First-principles data

non-crystalline In-Zn oxide of metal composition In:Zn = 1:2, O atom (neighbours Zn at 2.00 Å (which has 4 O), Zn at 2.06 Å (5 O), In at 2.13 Å (5 O), In at 2.19 Å (6 O); H at 2.25 Å; 2.24 Å from the defect) at interstitial H (charge 0; as H on metal; nearest metals Zn at 1.8 Å, Zn at 1.8 Å, Zn at 1.9 Å, Zn at 2.8 Å and In at 3.2 Å)
functional: r2SCAN
remark: a learned potential made the glass; this form is never the stable one in HSE06
isotropic hyperfine interaction constant of the ¹⁷O nucleus: -38.2 MHz
¹⁷O HFC tensor principal value of least magnitude: -20.8 MHz
intermediate-magnitude principal value of the ¹⁷O hyperfine tensor: -21.1 MHz
¹⁷O hyperfine principal value (largest in magnitude): -72.6 MHz